Calculated properties

Within HSE06, PrCeO2Te [I4mm, no. 107] (remark: 4f levels left out) is found to have a computed minimum direct energy gap of 2.74 eV. Within r2SCAN+rVV10, C8H2Ni2O6 [R-3] is found to have an E_above_hull of 270 meV atom⁻¹, a cohesive energy of 5.76 eV/atom and a density of 1.22 g/cm3. C22H24N2O18 [P-1, no. 2] was studied in r2SCAN+rVV10, where its conduction-band effective mass at 3° to the b direction equals 1.6 mₑ and its electron effective mass at 12° from the normal to the bc plane equals 23 mₑ. Ni2In-type barium hydride was studied in r2SCAN shifted to the HSE06 gap, where its direct optical absorption onset E_onset at 1 μm⁻¹ equals 3.73 eV, its computed E_onset − Eg equals 1.06 eV, its direct optical absorption onset E_onset at 10 μm⁻¹ equals 3.90 eV, its direct absorption coefficient at 589 nm equals 0.00 per μm and its ideal solar conversion efficiency of a 0.5 micron thick PV cell without phonon-assisted absorption equals 0.3 %. Bi3PdBa2 [Pmm2, no. 25] was studied in r2SCAN+rVV10, where its number of electrons in occupied 6p states per Bi atom equals 3.9 and its normalized first moment of the occupied Bi 6p projected density of states about EF equals -2.15 eV. InKP2S7 [C2, no. 5] was studied in r²SCAN, where its elastic modulus c11 equals 65.3 GPa, its elastic modulus c12 equals 15.8 GPa, its elastic modulus c13 equals 7.8 GPa, its elastic modulus c22 equals 45.2 GPa, its elastic modulus c23 equals 6.8 GPa and its elastic modulus c33 equals 22.4 GPa. SrCo2P2N [I4/mmm] was studied in r²SCAN, where its mean Bader atomic volume of strontium equals 15.8 Å³, its mean Bader atomic volume of cobalt equals 11.9 Å³, its mean Bader atomic volume of phosphorus equals 13.5 Å³ and its mean Bader atomic volume of nitrogen equals 13.5 Å³. Within r2SCAN+rVV10, BiTlCl4 [C2/c, no. 15] is found to have a mean Bader atomic volume of thallium of 33.0 Å³, a mean Bader atomic volume of bismuth of 20.7 Å³ and a mean Bader atomic volume of chlorine of 32.7 Å³. Cr2KCs3O8 [P-3m1, no. 164] was studied in r²SCAN, where its me* (DOS) equals 8.6 mₑ, its effective density of states in the conduction band at 300 K equals 6.4e+20 cm⁻³, its energy of the next conduction band above the lowest one equals 0.03 eV, its effective hole mass equals 7.9 mₑ, its density of states effective mass of holes equals 10 mₑ and its effective valence band density of states (300 K) equals 7.9e+20 cm⁻³. thulium(III) sulfide [Pnma, no. 62] was studied in r2SCAN shifted to the HSE06 gap (remark: 4f levels left out), where its computed E_onset − Eg equals 0.70 eV, its direct optical absorption onset E_onset at 10 μm⁻¹ equals 2.89 eV, its direct absorption coefficient at 589 nm equals 1.0 per μm and its ideal solar conversion efficiency of a 0.5 micron thick PV cell without phonon-assisted absorption equals 13.8 %. CoInTeO6 [P312] was studied in r2SCAN+U, where its elastic modulus c11 equals 357 GPa, its elastic modulus c12 equals 140 GPa, its elastic modulus c13 equals 119 GPa, its elastic modulus c33 equals 235 GPa, its elastic modulus c44 equals 85.8 GPa and its elastic modulus c15 equals 2.5 GPa. AgCsH2I4 [I222, no. 23] was studied in r2SCAN+rVV10, where its E_above_hull equals 46 meV atom⁻¹, its cohesive energy equals 2.30 eV/atom, its density equals 4.40 g/cm3 and its formation enthalpy with spin-orbit coupling equals -0.487 eV/atom. Within r2SCAN+rVV10, WTaSe4 [P-6m2, no. 187] is found to have a Ta-projected spin moment magnitude from a calculation with spin-orbit coupling of 0.29 μB and a net spin moment with SOC of 0.60 μB per formula unit. Within r2SCAN+rVV10, C16H26N2O7 [P1, no. 1] is found to have a me* (DOS) of 13 mₑ, an effective density of states in the conduction band at 300 K of 1.2e+21 cm⁻³, an energy of the next conduction band above the lowest one of 0.49 eV, a density of states effective mass of holes of 22 mₑ, an effective valence band density of states (300 K) of 2.5e+21 cm⁻³ and an energy separation between the two highest valence bands of 0.31 eV. La2IrSi3 [P6/mmm] was studied in r²SCAN, where its number of electrons in occupied 5d states per La atom equals 2.1, its normalized first moment of the occupied La 5d projected density of states about EF equals -2.53 eV, its number of electrons in occupied 4f states per La atom equals 0.2, its normalized first moment of the occupied La 4f projected density of states about EF equals -1.76 eV, its number of electrons in occupied 5d states per Ir atom equals 8.1 and its normalized first moment of the occupied Ir 5d projected density of states about EF equals -2.69 eV. Within r²SCAN, the 237Np Mössbauer spectrum of Rb2AcNpO6 [Fm-3m] is found to have a δIS (Np, rel. to NpAl2) of -83 mm/s and a Np quadrupole coupling constant of 0.00 mm/s.